Computed values

r2SCAN meta-GGA gives BaCa2LaRh (space group P4/mmm) a R(450 nm) of 49 %, a R(550 nm) of 47 %, a R(633 nm) of 50 % and a R(650 nm) of 50 %.

r2SCAN meta-GGA predicts that Ti5Co4Ga (space group P4/mmm) has a R(450 nm) of 53 %, a R(550 nm) of 50 %, a R(633 nm) of 48 % and a R(650 nm) of 49 %.

r2SCAN meta-GGA predicts that Rh2ZnIn2 (space group Immm) has a R(450 nm) of 44 %, a R(550 nm) of 54 %, a R(633 nm) of 57 % and a R(650 nm) of 57 %.

r2SCAN meta-GGA gives CaYMgAg (space group P4mm) a R(450 nm) of 49 %, a R(550 nm) of 48 %, a R(633 nm) of 53 % and a R(650 nm) of 55 %.